First-principles data

monoclinic barium copper cobalt fluoride (BaCuCoF6) [#5], neutral missing F atom (v_F) (site 3 of 3), 27-atom cell by HSE06 hybrid DFT => computed largest energy gap near the Fermi level 1.451 eV, computed electronic gap between occupied and empty levels 0.112 eV, cell spin magnetic moment 11 μB, largest local magnetic moment (spin contribution) 2.722 μB
Ca2Ru2O7 [I41/amd], S substituting for O (next to 4 Ca), 1 in 28 by GGA-PBEsol => density of states N(E) averaged over approximately EF ± 0.4 eV 0.559 states/eV per atom
monoclinic calcium gallium iodide (CaGaI3) [#12], (110) facet, 19.4 Å film by TASK => EA 1.8 eV
monoclinic SrAsH(110) surface [#11], 12.6 Å film by r2SCAN meta-GGA => VBM depth below vacuum 3.8 eV
rhombohedral Ba4ZrTaRu2O12 [#166] by MACE-MPA-0 (machine-learned potential) => compression modulus 116 GPa
triclinic intermetallic MgAu8Ga2 [#2], neutral Ga self-interstitial (Ga_i), 33-atom cell, from the pure elements by HSE06 hybrid DFT (remark: doubtful: it includes the strain energy of another functional's geometry) => ΔEf 1.1 eV
cubic rubidium potassium phosphide (RbK2P) [#225], (110) facet, 14.0 Å film by HISS => computed minimum direct band gap 0.954 eV
Ba3La3AsP2Se3 [Cm] by r2SCAN meta-GGA => volume per atom 32 Å³ per atom
tetragonal ordered AlP0.4Sb0.6(100) surface [#119], 8.3 Å film by mBEEF => VBM depth below vacuum 5.3 eV
tetragonal intermetallic Ta2CuAl5 [#123], neutral missing Al atom (v_Al) (next to 6 Al, 2 Cu and 4 Ta), 32-atom cell by r2SCAN meta-GGA => average outward breathing displacement of the defect's nearest neighbours -0.051 Å, largest host-atom relaxation distance 0.256 Å
KBa2O6I [R-3], neutral F interstitial, 30-atom cell by HSE06 hybrid DFT (remark: doubtful) => computed largest energy gap near the Fermi level 2.640 eV
monoclinic indium gallium aluminum antimonide (InGa4AlSb6) [#8], (010) facet, 19.6 Å film by r2SCAN+D4 => VBM depth below vacuum 4.7 eV
cesium thallium vanadium fluoride (Cs2TlVF6), (110) thin film, about 13 Å thick, with Cl for the outermost F by r2SCAN meta-GGA => net magnetization 0.2 μ_B/atom
ZrInSb2 [Amm2] by HSE06 hybrid DFT => density of states N(E) averaged over approximately EF ± 0.4 eV 0.273 states/eV per atom
rhombohedral LaYSbTe [#160], Sb-site Bi (Bi_Sb), 1 in 7 by r2SCAN meta-GGA => density of states N(E) averaged over approximately EF ± 0.4 eV 0.442 states/eV per atom
orthorhombic In6AlPAs6 [#44], As-site Si (Si_As) (site 3 of 3), 1 in 12 by r2SCAN meta-GGA (remark: doubtful) => cell spin magnetic moment 0.408 μB, largest local magnetic moment (spin contribution) 0.065 μB
Ti6Rh7Al16 [Fm-3m], Pt substituting for Rh (site 1 of 2), 1 in 7 by r2SCAN meta-GGA => ΔE_sub -0.5 eV
orthorhombic KCuO2 (potassium cuprate(III)) [#63], (100) facet, 6.7 Å film by HSEsol => computed minimum direct band gap 2.463 eV
hexagonal Zr4InSiC2 [#187], neutral missing Zr atom (v_Zr) (site 2 of 2), 32-atom cell by GGA-PBEsol => density of states N(E) averaged over approximately EF ± 0.4 eV 0.427 states/eV per atom
hexagonal intermetallic Mg14YMn [#187], neutral missing Mg atom (v_Mg) (next to 10 Mg and 2 Y), 32-atom cell by HSE06 hybrid DFT (remark: doubtful: the result may have an error that comes from the set-up or the analysis) => largest local magnetic moment (spin contribution) 4.554 μB
monoclinic ordered In0.5Ga0.375Al0.125P [#8], neutral missing P atom (v_P) (next to 1 Al and 3 In), 32-atom cell, from the pure elements by MACE-MPA-0 (machine-learned potential) => ΔEf 1.9 eV
Nb2W5 [R-3m], (10-11) surface, 7.6 Å film by rev-vdW-DF2 => computed energy band gap 0.0 eV
hexagonal zirconium cobalt antimonide (Zr5CoSb3) [#193], Co-site Ir (Ir_Co), 1 in 4 by r2SCAN meta-GGA => ΔE_sub -1.0 eV
Sc4Ru3Pd [P4/mmm], Ag substituting for Pd, 1 in 4 by r2SCAN meta-GGA => ΔE_sub 1.3 eV
tetragonal zirconium niobium nitride (Zr4NbN4) [#87] by HSE06 hybrid DFT => density of states N(E) averaged over approximately EF ± 0.4 eV 0.261 states/eV per atom
trigonal scandium selenide (Sc2Se) [#164], Se-site Te (Te_Se), 1 in 9 by MN15-L => density of states N(E) averaged over approximately EF ± 0.4 eV 1.026 states/eV per atom
orthorhombic barium copper fluoride (Ba2CuF6) [#64] by HSE06 hybrid DFT => ΔHf -3.3 eV per atom
SnZn2Sb2 [I4cm], (100) surface, 16.6 Å film by GGA-PBEsol => WF 4.8 eV
tetragonal intermetallic RhCu [#141] by r2SCAN meta-GGA => density of states N(E) averaged over approximately EF ± 0.4 eV 1.122 states/eV per atom
CsRbHgTe [P4222] by mTASK => computed energy band gap 3.6 eV
HfZr5In6 [Immm] by MACE-MPA-0 (machine-learned potential) => compression modulus 103 GPa
orthorhombic intermetallic YCo2In [#51] by PBEsol+DMFT => maximum PM-phase persistent d-shell moment 0.909 μB, max. d-shell μ_inst 1.628 μB